Calculated properties

Calculations on rhombohedral Os-Ir-Al compound OsIr₃Al₄ (No. 166) with DFT (r2SCAN) yield a modulus of rigidity of 151 GPa and an E-modulus of 378 GPa.
Calculations on orthorhombic scandium monocarbide (No. 71) with DFT-PBEsol yield an incompressibility of 136 GPa.
With PBEsol with the coupling to phonons, we obtain for tetragonal barium gold oxide (Ba₂AuO₄) (No. 139) a linear specific heat coefficient of 2.05 mJ/(mol K²).
In the lab, WS2 (P63/mmc) shows a Young's modulus of 302.4 GPa (monolayer). Calculations on 2H-tungsten disulfide with r2SCAN+rVV10 yield a modulus of rigidity of 43 GPa and an E-modulus of 104 GPa.
Calculations on orthorhombic magnesium indium aluminum sulfide (MgInAlS₄) (No. 74) with vdW-DF3-opt2 yield a mean atomic volume of 20 Å3/atom.
Calculations on orthorhombic gallium borate (No. 63) with DFT (r2SCAN) yield a heat of formation of -2.3 eV atom⁻¹.
With rev-vdW-DF2, we obtain for monoclinic Au1 Bi1 Pb2 S5 Sr1 (No. 8) a crystal density of 6.75 g/cm³.
With DFT (r2SCAN), we obtain for ZnGaGeN3 (Cm) a high-frequency dielectric constant ε_∞ (r2SCAN) of 5.66.
Calculations on monoclinic lithium chromium vanadium oxide (Li₂CrVO₄) (No. 10) with r2SCAN+U yield a modulus of rigidity of 84 GPa and an E-modulus of 209 GPa.
With r2SCAN+rVV10, we obtain for rhombohedral scandium rhodium oxide (ScRhO₃) (No. 161) a modulus of rigidity of 72 GPa and an E-modulus of 194 GPa.
Calculations on the (511) surface of cubic cadmium peroxide (No. 205) with DFT-PBEsol (remark: may be polar) yield a surface energy γ of 0.7 J/m^2.
With DFT (r2SCAN), we obtain for triclinic calcium scandium tantalum oxide (Ca₂ScTaO₆) (No. 2) a computed band gap of 3.0 eV.
With DFT (r2SCAN), we obtain for cubic lithium zinc oxide (Li₆Zn₁₃O₁₆) (No. 218) a heat of formation of -1.7 eV atom⁻¹.
With r2SCANh, we obtain for orthorhombic zinc iron selenide (Zn₃FeSe₄) (No. 25) a r2SCANh band gap of 2.05 eV and a difference between the direct and fundamental band gaps (r2SCANh) of 0.08 eV.
With DFT (r2SCAN), we obtain for tetragonal osmium disilicide (No. 123) a mean atomic volume of 15 Å3/atom.
With DFT (r2SCAN), we obtain for the (0001) surface of BN (P63/mmc) an E_vac − E_VBM of 6.1 eV.